Simulation summary

[PET-OMat-S+D3(BJ) (machine-learned potential)] 1T-hafnium diselenide: mean atomic volume = 24.3 Å^3/atom
[HSE06] InTi2ZrC (P4/mmm): bulk modulus = 157 GPa